DFT results

When the Σ81 (778)[1-10] symmetric tilt grain boundary in bcc W is calculated with RPBE (remark: not checked against measurements), the W_sep is 4.53 J m⁻².
When solid Ti(C12H23P)2Cl4 (C12H23P has SMILES C1CCC(PC2CCCCC2)CC1) (molecular crystal, space group P21/c, 2 formula units per primitive cell) is calculated with rev-vdW-DF2, the average length of the Ti–Cl bonds is 2.301 Å, the average length of the Ti–P bonds is 2.641 Å, the shortest H···H contact between neighboring molecules is 2.09 Å, the shortest intermolecular Cl···H distance is 2.81 Å and the shortest intermolecular C···H distance is 2.85 Å.
When the gas-phase reaction SiH3I → SiH3 + I is calculated with a collision-limit estimate on CCSD(T)//PBE0-D3(BJ) with Lindemann falloff (remark: not checked against measurements), the upper-limit log10 k (k in s⁻¹) at 300 °C with 100 Pa of N2 as bath gas is -14.1.
We ran r2SCAN + T-matrix and Boltzmann transport on F replacing O (F_O) in ZnInGaO4 (IGZO) in R3m (RTA at 300 K, ordered model, O site with 1 Ga and 3 Zn neighbors, q = +1, defect density 1e20 cm⁻³, without phonon-carrier scattering) (remark: this method missed its lab check on dopants that give free carriers; the defect's scattering is probably a little low; the real, disordered material conducts heat much less well) and found that its frequency below which phonons carry 50% of the heat is 1.5 THz and its phonon MFP Λ at κ_cum/κL = 50% is 220 nm.
We ran r2SCAN+rVV10 on the reaction Hf(MeCp)2Me(OMe) → C14H19HfO* + H* (by C-H scission; Hf(MeCp)2Me(OMe) = methoxo(methyl)bis(methylcyclopentadienyl)hafnium) at a full inhibitor layer of butylphosphonic acid (bound by BuPO3H2 → PC4H10O3* + ½ H2; 5.7 per nm²), less one molecule per cell, on bare Ru(0001) surface (surface cell area 1.57 nm²) (remark: an unconfirmed saddle; the reference layer relaxed to a lower form) and found that its TS bond length of the reacting C–H pair is 1.87 Å, its TS bond length of the reacting H–Ru pair is 2.00 Å and its TS bond length of the reacting C–Ru pair is 3.23 Å.
We ran r2SCAN+rVV10 on polar orthorhombic Hf0.5Zr0.5O2 (space group Pca2_1) with 6.25% of the cations replaced by Sc and 3.12% by W (stress-free, one Zr15Hf14Sc2WO64 SQS, monodomain, 1 = long axis, 3 = polarization direction with fluorite as the nonpolar reference) (remark: not checked against measurements) and found that its elastic tensor component C11 is 369 GPa, its elastic tensor component C22 is 392 GPa, its elastic tensor component C33 is 382 GPa, its elastic tensor component C23 is 126 GPa, its elastic tensor component C13 is 106 GPa and its elastic tensor component C12 is 142 GPa.
When a vacancy of Pb paired with a vacancy of O at the 180° domain wall on (100) in tetragonal PbTiO3 (with a and b clamped to SrTiO3, charge 0, defect at (0, 0, 0) and (-0.5, 0, -0.5) of the non-polar parent's cell, one defect per 65 Å² of wall) is calculated with r2SCAN+rVV10 (remark: not checked against measurements), the defect–domain-wall binding energy (positive = attractive) is 0.265 eV and the absolute energy difference between the two domains is 0.426 eV.
We ran LC-ωPBE-D3(BJ)/SMD//B3LYP-D4 on the oxidation of the Ge–H bond in the Ge cluster model GeH(GeH3)2-H by H2O2 in aqueous solution (one-step oxidation, [etchant] = 1 M, 2 extra explicit H2O) (remark: this method missed its lab check; the change with temperature is unreliable; B3LYP-D4 and ωB97M-V disagree, so the saddle may be misplaced; ωB97M-V's barriers for Ge and SiGe are far above those from measured etch rates) and found that its common logarithm of the transition-state theory (TST) rate per bond per second in 1 molar etchant at 80 °C is -15.3.
We ran r2SCAN+rVV10 on a lone Mo atom on a free-standing graphene membrane with a divacancy, 4 of its perimeter carbon atoms being replaced by O (adsorbed state, relaxed) and found that its net Bader charge of Mo is 1.35 e, its local magnetic moment on the Mo atom from Hirshfeld partitioning is 2.60 μ_B, its net magnetic moment (spin) is 4 μ_B, its distance of closest approach between Mo and O atoms is 1.95 Å and its distance of closest approach between Mo and C atoms is 2.01 Å.
When gaseous CCl2Br (name: bromodichloromethyl radical) is calculated with ωB97X-D3(BJ), the Hirshfeld atomic charge of C is -0.05 e, the charge on each chlorine atom by Hirshfeld partitioning is 0.01 e, the Hirshfeld atomic charge of Br is 0.03 e, the unpaired spin population on carbon from Hirshfeld analysis is 0.60, the Hirshfeld spin population on each Cl atom is 0.14 and the unpaired spin population on bromine from Hirshfeld analysis is 0.12.
We ran DD-r2SCAN on Ca on Al's site in alpha-Al2O3 in R-3c (net spin 2 μB at charge +1 and 1 μB at charge 0) (remark: such values missed their lab check) and found that its vertical transition energy for radiative electron capture, initial charge state +1 is 6.64 eV, its vertical defect-to-conduction-band transition energy, initial charge 0 is 9.98 eV, its Eem^vert (h⁺ capture, initial q = 0) is 0.17 eV and its vertical photoionization energy for hole emission from charge state +1 is 3.51 eV.
We ran r2SCAN+rVV10 on HfCl4 over fluorinated m-HfO2(001) (7.6 F_br per nm²) (adsorbed as the whole molecule, 0.95 per square nanometre) (remark: one of several forms of this termination; the surface is metastable, as it has a lower form) and found that its slab deformation energy is 0.95 eV, its energy cost of distorting the adsorbate from its free geometry to its adsorbed geometry is 1.37 eV, its adsorbate-surface interaction energy E_int at the adsorbed geometry is -4.86 eV, its nonlocal correlation contribution to the adsorption energy (dispersion) is -0.58 eV, its change in zero-point energy upon adsorption is 0.03 eV and its top harmonic vibrational wavenumber of the adsorbate is 393 cm^-1.
We ran LDA on a 3-layer stack of WSe2 in AbA BcB CaC stacking (sites lettered from the bottom, anions in capitals) (remark: not checked against measurements) and found that its lattice constant (fixed at the monolayer value) is 3.252 Å, its Δφ (electrostatic potential in vacuum, above minus below) is -132.6 mV and its out-of-plane 2D polarisation (positive upwards) is -1.174 pC/m.
When Se replacing N (Se_N) in hexagonal boron nitride is calculated with r2SCAN+rVV10 with HSE06 band edges (remark: the host's gap may be too narrow; this method missed its lab check), the E(0/1+) - E_VBM is 3.77 eV, the E_CBM - E(0/1+) is 1.74 eV, the E(1-/0) - E_VBM is 4.29 eV and the E_CBM - E(1-/0) is 1.22 eV.
When Cl on O's site in a stack of amorphous HfO2 between TiN(001) electrodes with 5.2 more O per nm² (2.3 Å from the electrode's outer plane at interface 1, at a site bonded to 1 Hf + 1 Ti, 8.6×10¹³ per cm²) is calculated with HSE06 (remark: one site in one model; not checked against measurements), the defect formation energy for electrons exchanged with the electrode Fermi level, with respect to Cl2 and O2 molecules is 1.22 eV.
When Te-alloyed polar Pca2₁ Hf0.5Zr0.5O2 with Te on 6.25% of cation sites (stress-free, one Hf15Zr15Te2O64 SQS, monodomain, 1 = long axis, 3 = polarization direction with fluorite as the nonpolar reference) is calculated with PBEsol (remark: not checked against measurements), the piezoelectric tensor component d33 is -1.4 pm/V, the piezoelectric tensor component d31 is -3.1 pm/V, the piezoelectric tensor component d32 is -2.0 pm/V, the piezoelectric tensor component d15 is -3.3 pm/V, the piezoelectric tensor component d24 is 7.8 pm/V and the effective thin-film piezoelectric constant d33,f, clamped in plane, along c is -3.09 pm/V.
We ran optB88-vdW//rev-vdW-DF2 on the reaction TiCp(NH)Cl2* → TiCpNCl2* + H* on N/Ti-terminated TiN(100) (remark: the same calculation in rev-vdW-DF2 missed its lab check) and found that its Ea from the adsorbed reactant is 1.10 eV.
When the aqueous conversion of [Mg(C2H4O7P2)(H2O)4]²⁻ (octahedral, singlet, ligand bound by 2 phosphoryl O, protonated at alcohol O) to [Mg(C2H5O7P2)(OH)(H2O)]²⁻ (tetrahedral, singlet, ligand bound by 2 phosphoryl O, protonated at alcohol O and phosphoryl O) (balanced by liquid water; ligand, in any protonation state: 1-hydroxyethane-1,1-diphosphonate) is calculated with LC-ωPBE-D3(BJ)/SMD//B3LYP-D4 with no outer waters (remark: not checked against measurements), the standard Gibbs free energy change at 25 °C is 18.5 kJ mol⁻¹.
When 4H-YScO3 (under stress-free conditions) is calculated with HSE06 on r2SCAN+rVV10 geometries (remark: not checked against measurements; the 4H hexagonal cell is probably only metastable; the 4H hexagonal cell's phonons weren't tested), the E − E_perovskite is 393.7 meV per formula unit.
We ran RPA+rSE@PBEsol//r2SCAN+rVV10 on HfCl4 on the fully Si–H terminated 4H-SiC(0001) surface (adsorbed as the whole molecule, 1.02 per square nanometre) (remark: not checked against measurements) and found that its adsorption energy, negative when adsorption is favourable is -0.30 eV.
When CpH adsorbed on α-cristobalite SiO2(101) with 4.9 single silanols per nm² (adsorbed as the whole molecule, 0.61 per square nanometre) is calculated with r2SCAN+rVV10, the smallest interatomic distance between non-bonded adsorbate C and surface H atoms is 2.20 Å.
When the 180° domain wall on (21-30) in wurtzite AlN (an IDB* with a kink every 2½ cells, whose step moves those kinks, at +5% biaxial strain across the polar axis) is calculated with LDA on r2SCAN+rVV10 geometries (remark: not checked against measurements), the areal energy density of the domain wall is 222.6 mJ/m² and the energy barrier for domain-wall motion by one step, per unit area is 99.1 mJ/m².
When the B-B pair (B_Ga–B_Ga) in wurtzite gallium mononitride in P63mc (charge +1, spin 1/2, about C1 symmetry, nucleus: B with 4 N at 1.60 to 1.66 Å, part of the defect, 1.6 Å from the atom with the most spin) is calculated with HSE06 (remark: in a test radical the isotropic part was over 25% off the all-electron value), the isotropic hyperfine parameter a for ¹¹B is -22.8 MHz and the ¹¹B anisotropic hyperfine constant b (A∥ = a + 2b) is 2.77 MHz.
We ran ωB97M-V without VV10//ωB97X-D3(BJ) on gaseous O2CH (name: the neutral radical of the formato ligand) (remark: not checked against measurements) and found that its rotationally averaged electronic polarisability in the static limit is 3.48 Å³.